Computed values

Task: estimate the transition-state theory on r²SCAN on r²SCAN+rVV10 geometries result for one He atom in carbon-doped oxide (SiCOH) with two CH3 for every three Si (amorphous Si27C18O45H54 model) (remark: not checked against measurements; the glass is a bond-switching model; uncertain by an order of magnitude or more; a real film may be far more permeable; in some cells the gas only turns or shifts at the saddle, or a lower path may be missing, or what the saddle joins is unconfirmed, or the barrier is only a lower bound for its path).
Answer: lg P at 25 °C (permeability P in mol/(m·s·Pa), dilute permeant, median over 5 cells) -14.9, lg P at 200 °C (permeability P in mol/(m·s·Pa), dilute permeant, median over 5 cells) -14.0 and lg P at 400 °C (permeability P in mol/(m·s·Pa), dilute permeant, median over 5 cells) -13.6

Task: estimate the rev-vdW-DF2//r²SCAN+rVV10 result for the removal of one surface atom as CH(g) on H-covered diamond(100) at 11.9 H atoms/nm², starting from the clean (2×1) symmetric-dimer surface (1.01 nm² cell) (remark: not checked against measurements; an upper bound; r2SCAN+rVV10's magnetism here may be an artefact).
Answer: energy required for removal at the least strongly held site found, any ligands being taken from the surface 10.73 eV

Q: What does r²SCAN give for interstitial O at the asymmetric 35.4° grain boundary (1 -4 1)/(-11 -4 5) (Σ27) in bcc Mo (site ranked 1 of 87 from the most stable by a learned potential, 0.79 solute atoms per nm²) (remark: the solute changed the boundary's structure)?
A: The closest O-Mo approach is 2.07 Å, the Bader-analysis charge state of the oxygen solute (negative = electrons gained) is -1.25 e and the Voronoi volume of the oxygen solute atom is 11.6 Å³.

Q: What does r²SCAN give for cubic zinc-blende AlN with 50% of the cations substituted by Sc (stress-free, one quasi-random Al24Sc24N48 cell) (remark: not checked against measurements)?
A: The energy above the wurtzite phase is 164.0 meV per formula unit.